the reaction CH2NC* → CH2* + CN* on Mo/N-terminated β-Mo2N(001) by harmonic transition-state theory on optB88-vdW//rev-vdW-DF2 (remark: the same calculation in rev-vdW-DF2 missed its lab check on barriers) → lg(k_rev/s⁻¹) at 300 °C, site-normalised, unit coverages -0.1
the reaction SiFI2* → SiFI* + I* on Ni/Si-terminated NiSi(111) by harmonic transition-state theory on r2SCAN+rVV10//rev-vdW-DF2 (remark: the same calculation in rev-vdW-DF2 missed its lab check on barriers; the surface itself rearranges; an adsorbate has partly split) → lg(k_rev/s⁻¹) at 300 °C, site-normalised, unit coverages 3.4
surface reaction SiClI2(ads) → SiClI(ads) + I(ads) on C49-TiSi2(021) with Si termination (lattice parameters a < c < b) by harmonic transition-state theory on rev-vdW-DF2 (remark: this method missed its lab check on barriers; the barrier may be far too high, as the path may not begin at the reactant's lowest pose) → lg(k_rev/s⁻¹) at 300 °C, site-normalised, unit coverages 3.5
dissociation of SiFI* into SiI* and F* on Si-terminated hexagonal MoSi2(10-11) by harmonic transition-state theory on r2SCAN+rVV10//rev-vdW-DF2 (remark: the same calculation in rev-vdW-DF2 missed its lab check on barriers) → lg(k_rev/s⁻¹) at 300 °C, site-normalised, unit coverages 6.5
the reaction SiI2N(C(CH3)(NCH(CH3)2))(CH(CH3)2)* → iPr-amd* + SiI2* on Ni-terminated δ-Ni2Si(100) (axes b < a < c), iPr-amd: N,N'-diisopropylacetamidinate by harmonic transition-state theory on r2SCAN+rVV10//rev-vdW-DF2 (remark: the same calculation in rev-vdW-DF2 missed its lab check on barriers; a bond is so stretched that an adsorbate may be little more than its pieces) → lg(k_rev/s⁻¹) at 300 °C, site-normalised, unit coverages 1.8
MoO2Cl2 + Si → MoO2Cl + SiCl reaction with all species adsorbed on Mo(111) by harmonic transition-state theory on RPBE//rev-vdW-DF2 (remark: a lower minimum than the products' lies just after the saddle) → lg(k_rev/s⁻¹) at 300 °C, site-normalised, unit coverages 12.5
the reaction Al(CH3CH(CH2)CH3)2(Cp)* → Al(CH3CH(CH2)CH3)(Cp)* + CH3CH(CH2)CH3* on Al-terminated RuAl(100) by harmonic transition-state theory on RPBE//rev-vdW-DF2 → lg(k_rev/s⁻¹) at 300 °C, site-normalised, unit coverages 4.3, log10 of the probability of reaction per surface impingement from the gas at 300 °C -14.6
reaction Rh(EtCp)(chd)* → Rh(cyclo[CH2CHCHCHCHCH])(EtCp)* + H* on Rh(211), chd: 1,3-cyclohexadiene by harmonic transition-state theory on optB88-vdW//rev-vdW-DF2 (remark: the same calculation in rev-vdW-DF2 missed its lab check on barriers; a bond is so stretched that an adsorbate may be little more than its pieces; further bonds break past the saddle) → lg(k_rev/s⁻¹) at 300 °C, site-normalised, unit coverages -5.5